- the reactant complex of the gas-phase protolysis Ta(CH3O)3(OH)2 + H2O → Ta(CH3O)2(OH)3 + CH3OH, singlet: ωB97M-V//ωB97X-D3(BJ) (remark: not checked against measurements) enthalpy relative to the separated reactants at 298 K -44.1 kJ mol⁻¹
- reactant complex of the gas-phase ligand exchange Ni(EtCp)2 + Al(CH3)3 → Ni(EtCp)(CH3) + Al(EtCp)(CH3)2, triplet electronic state: PW6B95-D3(BJ)//ωB97X-D3(BJ) (remark: not checked against measurements) enthalpy relative to the separated reactants at 298 K -46.5 kJ mol⁻¹
- the product complex of the gas-phase abstraction TiBr4 + GeH3 → TiBr3 + GeH3Br, doublet: r2SCAN-D4//ωB97X-D3(BJ) (remark: not checked against measurements) enthalpy relative to the separated reactants at 298 K -54.6 kJ mol⁻¹
- product complex of the gas-phase oxygen transfer Ir(hfac)(CO)2 + N2O → IrO(hfac)(CO)2 + N2, singlet; hfac: hexafluoroacetylacetonate: PW6B95-D3(BJ)//ωB97X-D3(BJ) (remark: not checked against measurements; spin-contaminated) enthalpy relative to the separated reactants at 298 K 106.0 kJ mol⁻¹
- the product complex of the gas-phase protolysis NiCl2 + HBr → NiBrCl + HCl, triplet: r2SCAN-D4//ωB97X-D3(BJ) (remark: not checked against measurements) enthalpy relative to the separated reactants at 298 K -48.2 kJ mol⁻¹
- product adduct Zr(N(CH<sub>3</sub>)<sub>2</sub>)3(HCOO)···HN(CH<sub>3</sub>)<sub>2</sub> of the gas-phase protolysis of Zr(N(CH<sub>3</sub>)<sub>2</sub>)4 by HCOOH, multiplicity = 1: PBE0-D3(BJ)//ωB97X-D3(BJ) (remark: not checked against measurements) enthalpy relative to the separated reactants at 298 K -168.2 kJ mol⁻¹
- reactant complex of the gas-phase insertion MoCp2Cl2 + SiH2 → Mo(SiH2Cl)Cp2Cl, multiplicity = 1: r2SCAN-D4//ωB97X-D3(BJ) (remark: not checked against measurements) enthalpy relative to the separated reactants at 298 K -113.9 kJ mol⁻¹
- reactant complex (RC) of MoO2F2 + (CH3)2NNH2 → MoO2(CH3N(CH3)NH)F + HF, a gas-phase protolysis, spin-zero state: ωB97M-V//ωB97X-D3(BJ) (remark: not checked against measurements) enthalpy relative to the separated reactants at 298 K -105.0 kJ mol⁻¹